otherwise H-covered Si(001)-2×1, reaction AsH2* + H* → AsH* + H2(g) (elimination from an adsorbed fragment; the group's H leaves with the other site's H) at neighbouring atoms of two dimers in one row (Si-AsH2 and Si-H), 2.36 nm² cell | transition-state theory on r2SCAN+rVV10 (remark: not checked against measurements; a spin crossing wasn't calculated; its electronic state is in doubt; the saddle may be that of another motion) | common logarithm of the reaction rate constant over the barrier (s⁻¹) at T = 400 °C -1.1 | common logarithm of the reaction rate constant over the barrier (s⁻¹) at T = 600 °C 2.5 | common logarithm of the reaction rate constant over the barrier (s⁻¹) at T = 800 °C 4.8 | common logarithm of the reaction rate constant over the barrier (s⁻¹) at T = 1000 °C 6.3